{"formula": "hexagonal Sc8Te", "sg": "P-62m", "case": "neutral V_Sc (13-fold site), 27 atoms/cell", "xc": "HSE", "density of states within about 0.4 eV of the Fermi level [states/eV per atom]": 0.754}
{"formula": "Tl3SeI", "sg": "P63/mmc", "xc": "r²SCAN", "lattice constant a [Å]": 7.517, "lattice constant c [Å]": 7.734}